Calculations on the transition state of the gas-phase abstraction SiCl(CH3)3 + CF3 → SiCl(CH2)(CH3)2 + CHF3 (doublet path) with ωB97X-D3(BJ) yield a breaking C–H bond length of 1.31 Å, a Mayer bond order for the C-H bond being cleaved of 0.58, a distance between the C and H atoms of the bond being made of 1.39 Å and a Mayer bond order of the forming C-H bond of 0.46.